DFT results

- monoclinic PbZn₃SeSTe₂ (Cm): PET-OMat-S (machine-learned potential) energy of formation -0.47 eV/atom
- Ga3AlO6 (R3): DFT-r2SCAN (remark: doubtful: it includes the strain energy of another functional's geometry) energy of formation -2.36 eV/atom
- ordered TiVSi$_{1.5}$Ge$_{0.5}$ (Pm): rSCAN (remark: doubtful: it includes the strain energy of another functional's geometry) energy of formation -0.53 eV/atom
- olivine LiCdPO$_4$: DFT-PBE (remark: doubtful: it includes the strain energy of another functional's geometry) energy of formation -2.07 eV/atom
- Au$_3$Al$_2$GaS$_6$ (Cm): DFT-PBE (remark: doubtful: it includes the strain energy of another functional's geometry) energy of formation -0.37 eV/atom
- Hf$_2$GeO$_6$ (Immm): DFT (LDA) (remark: doubtful: it includes the strain energy of another functional's geometry) energy of formation -3.03 eV/atom
- SiGa (F-43m): r2SCAN+rVV10 (remark: doubtful: it includes the strain energy of another functional's geometry) energy of formation 0.34 eV/atom
- Fe$_2$Ni (C2/m): DFT-PBEsol energy of formation 0.03 eV/atom
- PdPt$_3$Ge$_2$Si$_2$ (Pm): DFT-PBE (remark: doubtful: it includes the strain energy of another functional's geometry) energy of formation -0.52 eV/atom
- TaW$_2$CN$_2$ (P3m1): PET-OMat-S (machine-learned potential) energy of formation -0.48 eV/atom
- calcite-type FeBO$_3$, magnetic ordering: ferromagnetic: rSCAN (remark: doubtful: it includes the strain energy of another functional's geometry) energy of formation -2.11 eV/atom
- W$_2$TiVO$_8$ (Cmm2): DFT (LDA) (remark: doubtful: it includes the strain energy of another functional's geometry) energy of formation -2.66 eV/atom
- Co$_5$NiGe$_3$Si$_3$ (Imm2): SevenNet-l3i5 (machine-learned potential) (remark: doubtful: it relaxed to a cell whose proportions differ from the given one's by over 8%) energy of formation -0.23 eV/atom
- TiPt$_2$CoSi$_4$ (Pm): DFT-PBEsol (remark: doubtful: it includes the strain energy of another functional's geometry) energy of formation -0.59 eV/atom
- cubic Pb₂HfNbO₆ (No. 225): DFT-PBE (remark: doubtful: it includes the strain energy of another functional's geometry) energy of formation -2.24 eV/atom
- ordered Ta$_{0.5}$Nb$_{1.5}$AsBi (Cm): DFT-PBE (remark: doubtful: it includes the strain energy of another functional's geometry) energy of formation -0.13 eV/atom
- ordered Sc$_{0.6}$In$_{0.2}$Al$_{0.2}$N (Cm): DFT-PBEsol energy of formation -1.39 eV/atom
- cubic perovskite CsGeCl$_3$: PW91 energy of formation -1.57 eV/atom
- Al5In3P2As2Sb4 (Cm): DFT-r2SCAN (remark: doubtful: it includes the strain energy of another functional's geometry) energy of formation -0.35 eV/atom
- α-Na$_2$MgPb: DFT-PBEsol energy of formation -0.16 eV/atom
- SrSc$_2$ZrO$_6$ (R32): DFT-PBEsol energy of formation -3.31 eV/atom
- PbSnS$_2$ (Fd$\bar{3}$m): DFT-PBE (remark: doubtful: it includes the strain energy of another functional's geometry) energy of formation -0.47 eV/atom
- Pb$_2$BiTaS$_6$ (C2/m): DFT (LDA) (remark: doubtful: it includes the strain energy of another functional's geometry) energy of formation -0.60 eV/atom
- tausonite (SrTiO$_3$): DFT-PBEsol energy of formation -3.28 eV/atom; vs measured: formation enthalpy = -1672.4 kJ/mol (298 K)
- ordered Zn$_{0.5}$Cd$_{0.5}$Rh$_2$O$_4$ (F$\bar{4}$3m): DFT-PBEsol energy of formation -0.95 eV/atom
- orthorhombic tridymite (SiO$_2$) (C222$_1$): SCAN (remark: doubtful: it includes the strain energy of another functional's geometry) energy of formation -3.08 eV/atom; vs measured: SiO2 (α quartz, P3121): formation enthalpy = -911 kJ/mol (298.15 K)
- ordered Sn$_{0.375}$Si$_{0.625}$ (R3m): DFT (LDA) energy of formation 0.13 eV/atom
- CaMnFeAs2 (I-4m2): DFT-PBE (remark: doubtful: it includes the strain energy of another functional's geometry) energy of formation -0.49 eV/atom
- CaLaCu$_4$Ge$_4$ (C2/m): DFT-PBE energy of formation -0.47 eV/atom
- TiMnSi$_2$ (P2$_1$): PET-OMat-S (machine-learned potential) energy of formation -0.45 eV/atom
- Zn$_2$PbSn (Pm): DFT-PBE energy of formation 0.09 eV/atom
- ScInAlN$_3$ (Imm2): revPBE (remark: doubtful: it includes the strain energy of another functional's geometry) energy of formation -0.64 eV/atom